- Nb$_{6}$GaPt [Pm$\bar{3}$]: LDA (VWN) density of electronic states g(E) within roughly 0.4 eV on either side of the Fermi level 1.182 states/eV per atom
- ordered TiMoGe$_{0.5}$Si$_{0.5}$ [P4mm]: PBEsol density of electronic states g(E) within roughly 0.4 eV on either side of the Fermi level 0.853 states/eV per atom
- SrRhNiBi2 [P4/nmm]: AM05 density of electronic states g(E) within roughly 0.4 eV on either side of the Fermi level 0.676 states/eV per atom
- YNi$_{2}$SiGe [Pma2], (2,2) superlattice: HSE06 density of electronic states g(E) within roughly 0.4 eV on either side of the Fermi level 0.358 states/eV per atom
- Cu$_{5}$Au$_{5}$Sn$_{2}$ [P2], (1,1) superlattice: OFR2 density of electronic states g(E) within roughly 0.4 eV on either side of the Fermi level 0.293 states/eV per atom
- LuLa$_{3}$O [Pm$\bar{3}$m]: r2SCAN+D3(BJ)-ATM density of electronic states g(E) within roughly 0.4 eV on either side of the Fermi level 0.858 states/eV per atom
- CrRu$_{2}$Ga$_{2}$ [I4/mmm]: PBEsol density of electronic states g(E) within roughly 0.4 eV on either side of the Fermi level 0.646 states/eV per atom, spin polarisation near the Fermi level 75.77 %, maximum zone-centre vibrational frequency of the computational cell 290.5 cm-1, largest single-site spin moment (m$_{max}$) 2.048 μB
- LiYbAg$_{2}$SbP [P$\bar{3}$m1], (2,2) superlattice: r2SCAN (remark: doubtful: the average over energy may be far from the value at the Fermi level itself, and can even change the other way) density of electronic states g(E) within roughly 0.4 eV on either side of the Fermi level 2.031 states/eV per atom